(101)-oriented alpha-cristobalite SiO2 with 4.9 surface NH2 sites per nm², band of the Si-N stretch of NH bonded to Hf and Si (mixed with the motion of the slab's own bonds; one mode per cell) at the reacting site after the step N-H* + HfCl4 → N-HfCl3* + HCl, computational cell 1.6 nm² in area; rev-vdW-DF2 (remark: not checked against measurements; one of several forms of this termination; the product may have lower forms); IR band intensity per simulation cell (electric field along the surface normal): 130 km/mol
2×1 Si(001) surface (clean except at the reaction site), band of the Ge-H stretch of GeH bonded to Ge and two Si (2 modes per cell) at the reacting site before the step H* + H* → H2(g) (at the two atoms of one dimer (Ge-H and Ge-H)), computational cell 2.4 nm² in area; PBEsol (remark: not checked against measurements; rough, from few k-points); absolute IR intensity A per cell (E ∥ surface, both directions summed): 78 km/mol